Calculated properties

Rh_3 supported on Si(100)(2×1)-H, two H per dimer (one on each dimer atom), most stable structure found, including reactions with the surface
functional: rev-vdW-DF2
remark: the same calculation in r2SCAN+rVV10 missed its lab check; an atom lies within the surface; it reacts with the surface, and a lower structure may well be missing
E_b/n relative to isolated adatoms (positive = attractive): 0.58 eV

clean GaSb(110) surface, reaction AsH2C(CH3)3(g) → AsHC(CH3)3* + H* (dissociative adsorption; AsHC(CH3)3 goes to the Ga atom and H to the Sb atom) at two bonded surface atoms (bare Ga and bare Sb), 1.58 nm² supercell
functional: rev-vdW-DF2//r²SCAN+rVV10
remark: r2SCAN+rVV10 missed its lab check on barriers
activation barrier relative to the adsorbed state: 1.20 eV
relative energy of the transition state (zero = separated reactants): 0.43 eV
reverse activation barrier E_a(rev): 0.94 eV

otherwise H-terminated C(111) diamond surface, reaction Br* + H* → HBr(g) (recombinative desorption) at two neighbouring top atoms (C-Br and C-H), cell area 0.88 nm²
functional: r²SCAN+rVV10
remark: a structure isn't fully relaxed
zero-point correction to ΔE_rxn to the separated products: -0.21 eV

amorphous In-Ga-Zn-O (In:Ga:Zn = 2:1:3), In atom (bonded to 6 O; 3.10 Å from the defect) at an O vacancy (charge +2; the missing O was bonded to 1 In and 3 Zn; nearest metals Zn at 1.9 Å, Zn at 2.1 Å, In at 2.5 Å, Zn at 2.6 Å and Zn at 3.1 Å)
functional: DFT (r2SCAN)
remark: such values missed their lab check, which had only other elements; a learned potential made the glass
¹¹⁵In quadrupole coupling C_Q (eQV_zz/h): 142 MHz
η_Q: 0.30

[La(C6H4O2)(H2O)7]^+ + C6H4O2^2- = [La(C6H4O2)2(H2O)5]^- + 2 H2O (aqueous), ligand, in any protonation state: catecholate
functional: r²SCAN-D4/SMD//B3LYP-D4 with no outer waters
remark: the same calculation in ωB97M-V/SMD missed its lab check; the method's mean absolute error on like measurements is 10.1 log units
log₁₀ K_bind (25 °C): 15.4

NiSi (nickel monosilicide) (Pnma, #62), freestanding 1.11-nm-thick (001)-oriented thin film, 16-atomic-layer slab, Si-terminated on both sides, unrelaxed spacing of 0.59 Å to the subsurface Ni layer, ordered Cl adlayer of 5.9 atoms/nm² on the top surface
functional: PBEsol on rescaled r²SCAN geometries
DOS(E_F) normalised by the number of atoms in the conductor: 0.402 states/(eV atom)

WF6 adsorbed on a hydroxylated MgO(111) surface with a bridging OH density of 13.1 nm⁻², coverage 1.09 per nm², reacted: split into WOF5 (with O from the surface, unbound) and F (on Mg), 1 W-F bond opened
functional: r²SCAN+rVV10
remark: not checked against measurements; other products may be lower
E_ads for reactive adsorption from the gas phase (negative if exothermic): -2.27 eV

gaseous SbH2(NiPr2), name: (diisopropylamido)dihydridoantimony
functional: ωB97M-V//ωB97X-D3(BJ)
remark: the ion is at best metastable
Sb 5p component of the MO hosting the attached electron after geometry relaxation of the anion: 58 %
N 2p component of the MO hosting the attached electron after geometry relaxation of the anion: 18 %
H 1s component of the MO hosting the attached electron after geometry relaxation of the anion: 12 %
excess-electron orbital RMS radius (optimised anion): 2.2 Å

cubic indium oxide, Mg_In–Ge_In center, charge +1, spin 1/2, on the In site with 6 O at a mean 2.18 Å and the In site with 6 O at a mean 2.19 Å, about C1 symmetry, nucleus: In with 6 O at 2.11 to 2.29 Å, 2.29 Å from the atom with the most spin
functional: hybrid DFT (HSE06)
remark: a lower, rearranged state exists; the isotropic part lacks core polarization
A_iso(¹¹⁵In): -63.3 MHz
anisotropic ¹¹⁵In hyperfine interaction constant b (A∥ = a + 2b): -2.35 MHz

gallium zinc oxide (amorphous, 5 Ga per 1 Zn), O atom (bonded to 3 Ga; 3.00 Å from the defect) at an O vacancy with one H 2.4 Å away (charge -1; as H on metal; the missing O was bonded to 3 Ga; the metals nearest to the vacant site are Ga at 1.5 Å, Ga at 1.7 Å, Ga at 2.1 Å, Ga at 3.1 Å and Zn at 3.4 Å)
functional: HSE06 on r²SCAN geometries
remark: such values missed their lab check; a learned potential made the glass; metals trap two of the electrons
¹⁷O quadrupole coupling C_Q (eQV_zz/h): 5.36 MHz

OH-terminated β-Ga2O3(010) with 5.8 terminal and 5.8 bridging hydroxyls per nm², C atom (in C2F3O2; bonded to 2 O and C) of the adsorbed product of the step OH* + CF3COOH → O2CCF3* + H2O, at a coverage of 0.73/nm²
functional: HSE06 ΔSCF on r²SCAN+rVV10 geometries
remark: its lab check passed, but had no case like this; the product may have lower forms; less sure, as electrons probably drifted into a level that the hole pulls down
C 1s BE (vs. E_vac of the adsorbate-free surface, one-point calibration to experiment): 294.56 eV

reaction Rh(Me-amd)(CO)2* → Rh(CO)2* + Me-amd* on Rh(111) precovered with 15.9 Zn per nm², 1.57 nm² cell, Me-amd: N,N'-dimethylacetamidinate
functional: RPBE//rev-vdW-DF2
remark: the saddle is mainly another motion than the bond's breaking
transition-state energy referenced to the vapour-phase reactant: 0.72 eV
change in transition-state energy from the clean surface, with both energies relative to the gas: 1.31 eV

cubic gallium phosphide, Te_P–Si_Ga center, charge 0, C3v symmetry, local vibrational mode: the highest of 3, 2-fold degenerate
functional: DFT (r2SCAN)
mode kinetic energy fraction on the defect Si: 0.48
squared amplitude of the normalized mass-weighted eigenvector on a P atom 2.29 Å from the defect Si, largest of 3 such values: 0.16
2nd highest kinetic energy distribution (KED) fraction among the 3 phosphorus atoms 2.29 Å from the defect's silicon: 0.16
3rd highest kinetic energy distribution (KED) fraction among the 3 phosphorus atoms 2.29 Å from the defect's silicon: 0.16

NH2NH on CH3/Ru(0001) at a precoverage of 5.9 CH3/nm², supercell area of 1.02 nm²
functional: rev-vdW-DF2
q_ads (Bader): -0.30 e
adsorption-induced work function change: -0.17 eV
highest unscaled harmonic adsorbate frequency ω_max: 3345 cm-1

zinc-blende-phase Zn0.67Mg0.33O alloyed with Se on 4.17% of the anion sublattice, fully relaxed Zn32Mg16O46Se2 supercell, one special quasi-random structure
functional: DFT (r2SCAN)
remark: not checked against measurements
unit-cell parameter a: 4.596 Å

TiN (titanium nitride) (Fm-3m, #225), triangular-microfaceted close-packed step (B step) between Ti-terminated (111) terraces, unreconstructed, one layer high, from the vicinal (553) surface with terraces 11.2 Å wide, lowest-energy edge termination in PBEsol at midway chemical potentials, whose least coordinated atom is Ti with 3 neighbours, with 0.67 more N atoms per period than the crystal and its terraces would have, mean over the Ti atoms with 3 neighbours within 2.53 Å
functional: DFT (PBEsol)
displacement u_⊥ from the bulk lattice site (normal to the vicinal plane, positive outwards): -0.12 Å
average bond length change relative to bulk: -4.6 %
centroid of the occupied d-projected DOS with respect to E_F: -2.57 eV

bare Pt(111) surface, ordered monolayer of the carboxylic acid C7H6O2 (R-COOH → RCOO* + ½ H2, R = phenyl), packing density 5 molecules/nm², 2 per supercell
functional: rev-vdW-DF2
remark: this kind of calculation missed its lab check; such tilts were far too large
mean chain tilt from the substrate normal: 5.5 deg

crystalline GaP (F-43m) containing 6.25 Sn_Ga impurities per hundred Ga sites (1.5×10²¹ cm⁻³), periodic neutral impurities, r2SCAN lattice of the undoped host, spin-orbit coupling neglected
functional: HSE06 on r²SCAN geometries
remark: this method missed its lab check
calculated host band gap change from the same number of free electrons alone (jellium countercharge, no dopant atoms): -0.061 eV

gaseous GeMe3I, name: iodotrimethylgermane
functional: binary-encounter-Bethe (BEB) theory on Hartree-Fock orbitals with an ωB97M-V threshold
remark: this method missed its lab check
maximum total EI cross section: 17.7 Å²

zinc-blende ZnS(110), with one H2S for each top Zn, a third of them split into SH and H, band of the less bonded S-H stretch of hydrogen-bonded SH2 bonded to Zn (one mode per cell) at the reacting site before the step S-H* + SiMe3(NMe2) → S-SiMe3* + HNMe2, 1.2 nm² cell
functional: r²SCAN+rVV10
remark: rough for a hydrogen-bonded group
Morse estimate of the anharmonic vibrational wave number: 2306 cm-1

otherwise clean InSb(110) surface, reaction PH3(g) + Cl* → PH2* + HCl(g) (exchange with a surface group; the molecule's H atom bonds to the surface group's Cl atom, and the rest of the molecule stays on the surface) at a surface In atom, H adsorbed on a neighbouring Sb atom, 1.80 nm² slab cell
functional: r²SCAN+rVV10
remark: not checked against measurements
E_ads before reaction (negative = bound): -0.84 eV
reaction energy ΔE, separated reactants → separated products: 0.99 eV
energy of reaction from isolated reactants to isolated products, at the best site identified: 0.77 eV
reaction energy ΔE, separated reactants → adsorbed products (before desorption): 0.42 eV
product desorption energy: 0.58 eV

amorphous In-Ga oxide (In:Ga = 1:2), Ga atom (bonded to 5 O at 1.86 to 2.10 Å), defect-free, quenched sample 8
functional: DFT (r2SCAN)
remark: such values missed their lab check; a learned potential made the glass
⁷¹Ga C_Q: 23.5 MHz
η_Q: 0.78

hydroxylated α-cristobalite SiO2(101) (4.9 OH/nm², single silanols), etch step (*NH)SiF(CH3)2 + HF(g) + NH3(g) → *NH2 + NH3(g) + SiF2(CH3)2(g) (HF breaking the last Si-N back bond, with NH3 as the proton's relay), cell area 1.63 nm²
functional: r²SCAN+rVV10
vibrational zero-point correction to the saddle-point energy relative to the infinitely separated reactants: 0.20 eV
change in zero-point energy from isolated reactants to isolated products: 0.07 eV

ordered AlSb0.5As0.5 (P-4m2, #115), Re_Al, chemically ordered alloy
functional: r²SCAN+rVV10
shortest Re–As bond length, q = +2: 2.44 Å
distance of the Re atom from the lattice site, charge +2: 0.10 Å
shortest Re–As bond length, q = 0: 2.44 Å
distance of the Re atom from the lattice site, charge 0: 0.05 Å